Simulation summary

With r2SCAN, we obtain for an O atom (bonded to 3 Ga; 2.66 Å from the defect) at interstitial H (charge -1; as a hydroxyl; nearest metals Ga at 2.5 Å, Zn at 2.6 Å, Ga at 2.6 Å, In at 2.8 Å and Ga at 3.0 Å) in a-InGaZnO<sub>4</sub> (cooling rate 270 K/ps) (remark: such values missed their lab check; a learned potential made the glass; metals trap two of the electrons, and in HSE06 such forms are almost never as stable as charge +1; includes a lasting rearrangement of the glass) a ¹⁷O quadrupole coupling C_Q (eQV_zz/h) of 5.30 MHz and an asymmetry parameter η of the electric field gradient tensor of 0.13.